First-principles data

N in place of O with additional H near the interface of amorphous SiO₂ atop amorphous InGaZnO₄ in model 2, at a depth of 3.5 Å in amorphous InGaZnO₄ from interface 2 by TASK (remark: one site in one model; one charge is only metastable; the glass itself may hold the carrier; the passivant doesn't stay bonded at the defect; the same calculation in HSE06 missed its lab check) => (+1/0) charge transition level above the VBM of amorphous InGaZnO₄ -0.10 eV
gaseous Ti(N(CH3)2)CpCl2 by ωB97X-D3(BJ) => electric dipole moment 4.68 D
a shorted capacitor of tetragonal (P4mm) BaTiO3 (001) on SrO-ended SrRuO3(001) and under Pt(001), 17 cation planes thick, ending in TiO2, cubic perovskite SrRuO3 and fcc Pt strained to fit the film, abrupt single-domain model, polarized away from the top interface by HSE06 band edges on the r2SCAN+rVV10 line-up (remark: this method missed its lab check; sensitive to spin; a band edge is near the Fermi level in r2SCAN+rVV10, so carriers may spill into the film) => electron barrier Φ_e at the interface with negative bound polarization charge 0.77 eV, φ_Bn at the interface where P points from the film into the electrode 0.57 eV, Φ_p (P pointing away from the interface) 2.56 eV, Φ_p (P pointing toward the interface) 2.76 eV
organosilicate glass (SiCOH) with one methyl group to three Si (modelled as Si30C10O55H30), reaction Si-O + HBr → Si-Br + H-O of one molecule with one Si-O bond, lowest found in a search over such bonds by r2SCAN on r2SCAN+rVV10 geometries (remark: barely checked against measurements; the glass is a bond-switching model; probably about 0.2 eV too low, to judge by coupled cluster on molecules; the attacked bond doesn't fully break) => reaction barrier measured from the free molecule and the empty glass 0.93 eV
reaction H2* → 2 H* on Si-terminated PtSi(011) (axes b < a < c) precovered with 15.8 Si per nm², surface cell area 1.58 nm² by optB88-vdW//rev-vdW-DF2 (remark: the same calculation in rev-vdW-DF2 missed its lab check on clean surfaces' barriers; the search may have missed a lower arrangement of the layer) => activation energy from the adsorbed reactant 0.69 eV, transition-state energy relative to the gas-phase reactant 0.60 eV
GaN, substitutional As on the N site paired with substitutional B on the Ga site (As_N–B_Ga), total magnetic moment 0 μB for q = +2 and 1 μB for q = +1 by DD-r2SCAN (remark: such values missed their lab check) => classical (Franck-Condon) emission energy for radiative electron capture at charge +2 1.02 eV, vertical absorption energy for exciting a valence band electron to the defect at charge +2 2.68 eV
pristine Ru(0001), C atom (bonded to 3 H and C, and to Ru of the surface) of intact adsorbed Ru(acac)3, θ = 0.63 nm⁻² by RPBE ΔSCF on r2SCAN+rVV10 geometries (remark: not checked against measurements; partly dissociated, with a bond stretched by over 18%) => shift in C 1s core ionisation energy (binding energy plus adsorbate-free surface work function) relative to carbon attached to 4 H in CH₄ gas -1.07 eV
a Si dangling bond (backed by three Si) near the interface of SiO2 on Si(001), 0.7 Å into the Si from interface 2, total charge +1, reaction: Si-H → bare Si + H on a nearby anion by HISS (remark: one path at one site in one model; the same calculation in HSE06 missed its lab check) => saddle-point energy relative to the isolated neutral passivated site and a hole at the top of the Si valence band 2.49 eV, product-state energy relative to the isolated neutral passivated site and a hole at the top of the Si valence band 1.89 eV
AlCl on aluminum-terminated D0₂₃-structured ZrAl₃(110) by rev-vdW-DF2 (remark: this method missed its lab check; some starts fell apart, so it may be short-lived) => adsorption energy E_ads (negative = bound) -1.86 eV, formation energy referenced to solid Al and gas-phase HCl and H₂ -1.47 eV
amorphous In-Ga-Zn oxide (In:Ga:Zn = 1:4:1), O atom (neighbours Ga at 1.79 Å (which has 3 O), Zn at 1.92 Å (4 O), In at 2.22 Å (6 O); 2.28 Å from the defect) at an O vacancy holding one H (charge +1; as H on metal; the missing O was bonded to 1 In, 1 Ga and 1 Zn; nearest metals Ga at 1.9 Å, In at 2.1 Å, Zn at 2.2 Å, Ga at 3.5 Å and Zn at 3.6 Å) by HSE06 on r2SCAN geometries (remark: such values missed their lab check; a learned potential made the glass) => C_Q (e²qQ/h) of ¹⁷O 5.65 MHz, η (EFG) 0.52
monoclinic ZrO₂ (space group P2₁/c), substitutional Al on the Zr site paired with substitutional C on the O site (Al_Zr–C_O), charge 0, spin 1/2, on the O site with 3 Zr at a mean 2.09 Å, about C1 symmetry, nucleus: Zr with 7 O at 2.03 to 2.34 Å, 3.31 Å from the atom with the most spin by r2SCAN on HSE06 geometries (remark: this charge is never the stable one; the isotropic part is numerically unsure by about 3 MHz; the isotropic part lacks core polarization; in a test radical the isotropic part was over 25% off the all-electron value) => isotropic component of the ⁹¹Zr hyperfine tensor -7.82 MHz
bare β-Si3N4(0001), C atom (bonded to 2 H, N and C; C-N 1.52 Å, C-C 1.52 Å; one of 3 alike) of intact adsorbed SiH2(NEt2)2, coverage 0.67 per nm² by PBEsol ΔSCF on r2SCAN+rVV10 geometries (remark: not checked against measurements; the surface is metastable, as it has a lower form; partly dissociated, with a bond stretched by over 18%; at best metastable, as a reacted form is lower) => C 1s binding energy shift relative to gas-phase SiH2[N(C2H5)2]2 (C bonded to 2 H, N and C) 0.29 eV
reaction IrF* → Ir* + F* on Si-terminated IrSi(011) (axes b < a < c) precovered with 5.1 F per nm², surface cell area 1.57 nm² by rev-vdW-DF2 (remark: this method missed its lab check on clean surfaces' barriers; the surface itself rearranges) => activation energy from the adsorbed reactant 0.50 eV
gas-phase dissociative electron attachment e⁻ + NbF5(NCMe) → NbF4(NCMe)⁻ (rearranged) + F, NCMe: acetonitrile by r2SCAN-D4//ωB97X-D3(BJ) (remark: not checked against measurements) => minimum energy thermochemically required for the reaction at 0 K 3.16 eV
an N vacancy near the interface of SiO2 on Si3N4 (model 2), 2.2 Å into the amorphous Si3N4 from interface 2, at a site bonded to 3 Si, Fermi level at the VBM of amorphous Si3N4, against N2 molecules by HISS (remark: one site in one model; not checked against measurements) => formation energy (q = +1) 0.36 eV, formation energy (q = 0) 4.02 eV, formation energy (q = -1) 7.26 eV, formation energy (q = -2) 12.37 eV
monoclinic HfO₂, substitutional Sc on the Hf site paired with interstitial Cu (Sc_Hf–Cuᵢ), total magnetic moment 1 μB for q = +1 and 0 μB for q = 0 by HSE06 => donor level (0/+) above E_v 2.84 eV, donor level (0/+) below E_c 2.88 eV